First-principles data

PET-OMAD-S (machine-learned potential) gives neutral v_Cu (next to 9 Cu and 3 Mo) in Cu₅Mo (R3̄c, #167) (36-atom simulation cell, Cu-rich chemical potentials) a ΔEf of 1.44 eV.
DFT-HSE06 predicts that neutral v_Al (next to 9 Al and 3 W) in Al₅W (P1̄, #2) (36-atom simulation cell, W-rich chemical potentials) (remark: doubtful: it includes the strain energy of another functional's geometry) has a ΔEf of 0.86 eV.